Ca<sub>2</sub>Hg<sub>3</sub>Tl<sub>3</sub> (Pn-3m) was studied in r2SCAN, where its formation energy from the elements equals -0.33 eV per atom. Within r2SCAN+U, LiFe2O3 (P-1) is found to have a formation energy from the elements of -1.76 eV per atom. Within PBE, La2InSn2 (P4/mbm) is found to have a formation energy from the elements of -0.69 eV per atom. Within r2SCAN, BeNi<sub>2</sub>Zr (Pnma) is found to have a formation energy from the elements of -0.46 eV per atom. chalcopyrite-type BeP<sub>2</sub>Si was studied in PBE, where its formation energy from the elements equals -0.40 eV per atom. LiYZnBi2 (P63/mmc) was studied in r2SCAN, where its formation energy from the elements equals -0.53 eV per atom. Within r2SCAN+rVV10, MgSe<sub>3</sub>Sn (P4<sub>2</sub>/mnm) is found to have a formation energy from the elements of -0.78 eV per atom. Within r2SCAN, F<sub>6</sub>KV (P-31c) is found to have a formation energy from the elements of -3.07 eV per atom. Within r2SCAN+rVV10, Au<sub>3</sub>Bi<sub>2</sub>NaRb<sub>2</sub> (C2/m) is found to have a formation energy from the elements of -0.38 eV per atom. wolframite-type MnO<sub>4</sub>Re was studied in r2SCAN+rVV10, where its formation energy from the elements equals -1.86 eV per atom. Within PBE, Ba<sub>2</sub>Ge<sub>2</sub>Mg (P4/mbm) is found to have a formation energy from the elements of -0.41 eV per atom. V5ZnB4 (P4/m) was studied in PBE, where its formation energy from the elements equals -0.60 eV per atom.